crystal	case	theory	mean bond length ⟨r⟩ of the stretching bonds [Å]
Q³ α-cristobalite SiO₂(101) surface (4.9 SiOH nm⁻²)	band of the Si-O stretch of OH bonded to Si (mixed with the bend of OH bonded to Si; motion of the slab's own bonds; the lower in wavenumber of 2 such; 3 modes per cell) at the reacting site before the step O-HfCl3* + glycol → O-HfCl2(OCH2CH2OH)* + HCl (earlier: HfCl4 binds at O-H and loses Cl as HCl), computational cell 1.6 nm² in area	PBEsol	1.639